ThSe2Cl2 (No. 12); r2SCAN+D3(BJ) (remark: without LO-TO splitting); maximum zone-center phonon frequency (no LO-TO splitting) 294 1/cm
Ag5Sn (No. 189), ε_biax = +2% in the (0001) plane, all other strains zero; HSE06; lowest optical-branch frequency at the BZ center (negative for an imaginary mode) 61.56 1/cm
HfSSe (P3m1), -1% biaxial strain in the (0001) plane; r2SCAN+D3(BJ); lattice parameter a 3.654 angstrom; c lattice constant 24.29 angstrom; ρ_calc 6.850 g/cm^3; avg. NN distance rNN 2.585 angstrom; shortest S–neighbor distance in the first coordination shell 2.533 angstrom; maximum first-shell S–neighbour separation r_max 2.546 angstrom
Nb2Ru (No. 164); MACE-MPA-0 (machine-learned potential); volume 16.6 Å³ per atom
Y2ScInN4 (No. 65), -1.2% biaxial strain parallel to (001); r2SCAN; calculated lowest direct band-gap energy E_dir 1.235 eV
Mg4SeTe3 (No. 65); r2SCAN; bulk modulus 54 GPa
Zn2SnSiAs4 (No. 121), external pressure of 1.5 GPa; HSE06; lowest optical-branch frequency at the BZ center (negative for an imaginary mode) 69.57 1/cm
EuSi2 (No. 191); PBEsol+U (remark: not the ground state; doubtful: differences from other cells or methods may come from unequal k-meshes, smearings or other settings; without LO-TO splitting); maximum zone-center phonon frequency (no LO-TO splitting) 427 1/cm
Be3ZnO4 (I-42m); HSE06+BSE; refractive index at 589 nm including excitonic effects 1.815
Zn4SSeTe2 (No. 111); HSE06; calculated lowest direct band-gap energy E_dir 1.935 eV
K3BAsP (No. 9); r2SCAN; volume 30.0 Å³ per atom
Tl3TeBr (No. 12); r2SCAN+rVV10; ΔHf -0.57 eV atom⁻¹